DFT results

Formula & Symmetry & Theory & Result \\
\hline
KCrCl$_{3}$ & Cc, No. 9 & r2SCAN+U+rVV10 & maximum on-site magnetic moment 3.44 Bohr magnetons; saturation magnetisation μ_0M_s 0.00 T; ferromagnetic stabilization energy relative to the lowest competing magnetic order -15 meV per magnetic atom \\
LiCu3S2 & P21 & r2SCAN with spin-orbit coupling & energy gap from the r2SCAN meta-GGA with spin-orbit interaction 0.63 eV \\